Simulation summary

rev-vdW-DF2 run on Al4P3As in Cm, (010) surface, 5.9 Å film finished: ionization potential (IP) = 5.67 eV